Calculated properties

compound	symmetry	case	measured	theory	remark	surface energy σ [J m⁻²]
AgAuCoGa (110) surface	No. 99	film thickness 6.1 Å	-	vdW-DF-C09	doubtful: it includes the strain energy of another functional's geometry	1.59
hcp Al (11-20) surface	-	film thickness 7.1 Å	Al (fcc, Fm-3m): mean surface energy 1.169 J/m² (polycrystal, ultrasonic measurement)	LDA	-	1.15
AlAs4In3 (010) surface	No. 8	film thickness 10.5 Å	-	LDA	-	0.69
SrAl2Si2	P-3m1	(10-11) surface, 9.7 Å film	-	r2SCAN	doubtful: it includes the strain energy of another functional's geometry	0.63